Simulation summary

compound  case  functional  cell volume per atom [Å3/atom]
L12 PtPd3  -1% biaxial strain in the (001) plane  EAM (force field)  14.6